DFT results

When BaCaI$_6$In$_2$ [R3] is calculated with r²SCAN+rVV10, the mean atoms-in-molecules (AIM) basin volume for Ba is 29.7 Å³, the mean atoms-in-molecules (AIM) basin volume for Ca is 14.8 Å³, the mean atoms-in-molecules (AIM) basin volume for In is 33.8 Å³ and the mean atoms-in-molecules (AIM) basin volume for I is 55.6 Å³.